At the r²SCAN+rVV10 level, a single adatom of Cu at a step of type A (square microfacet) on Re(0001) (remark: this method missed its lab check on metal adatoms) shows an adsorption energy at the step's foot, from the free atom (negative if bound) of -4.486 eV.